With PET-MAD-S 1.6 (machine-learned potential), we obtain for Rh6As3P in Fmm2 (remark: doubtful: the cell and its end members may not have kept one structure) a formation energy referenced to the P-4m2 phases of Rh3P2 and Rh3As2 of 2.322 meV atom⁻¹.

Calculations on Rh3AsP in I2_12_12_1 with DFT-PBEsol (remark: doubtful: the cell and its end members may not have kept one structure) yield a formation energy referenced to the P-4m2 phases of Rh3P2 and Rh3As2 of -0.088 meV atom⁻¹.